Calculated properties

ωB97X-D3(BJ) gives gaseous SbO(OH)⁻ (doublet, anion of: hydroxooxoantimony) a Hirshfeld charge of the antimony atom of -0.05 e, a Hirshfeld partial charge on the terminal oxygen bound to the central antimony of -0.61 e, a charge on the hydroxy group from Hirshfeld population analysis of -0.33 e, a Hirshfeld atomic spin population of antimony of 0.74, a Hirshfeld spin population on the terminal O atom bonded to the central Sb of 0.21 and an unpaired spin population on the hydroxyl ligand from Hirshfeld analysis of 0.05.

ωB97X-D3(BJ) gives gaseous Sb(SiH3)2⁺ (singlet, cation of: bis(silyl)antimony) a Hirshfeld charge of the antimony atom of 0.55 e and a Hirshfeld charge on each silyl ligand of 0.22 e.

ωB97X-D3(BJ) predicts that gaseous Sb(NMe2)3 (name: tris(dimethylamido)antimony) has a Hirshfeld charge of the antimony atom of 0.45 e and a Hirshfeld charge q(NMe2) of each dimethylamido ligand of -0.15 e.

ωB97X-D3(BJ) predicts that gaseous SbHMe2 (name: hydridodimethylantimony) has a Hirshfeld charge of the antimony atom of 0.24 e, a Hirshfeld partial charge on the terminal hydrogen bound to the central antimony of -0.07 e and a sum of Hirshfeld atomic charges within each CH3 ligand of -0.09 e.